DFT results

Within DD-PBE0 on HSE06 geometries, platinum incorporated on the magnesium sublattice (PtMg) in MgO (charge +1, spin 1/2, about D4h symmetry, nucleus: Mg with 6 O at 2.02 to 2.11 Å, 4.28 Å from the atom with the most spin, mean of 2 alike) is found to have a ²⁵Mg nuclear quadrupole coupling constant of -4.30 MHz and a site spin magnetisation (Voronoi-cell integration) of 0.010 electrons.